DFT results

formula, case, method, remark, electric quadrupole coupling constant C_Q of the O-17 nucleus [MHz]
low-density a-InGaZnO4 model with ρ = 5.53 g·cm⁻³, "O atom (bonded to 2 Ga and 1 Zn at 1.83 to 2.02 Å), defect-free, quenched sample 8", HSE06 on r2SCAN geometries, such values missed their lab check; a learned potential made the glass, 4.86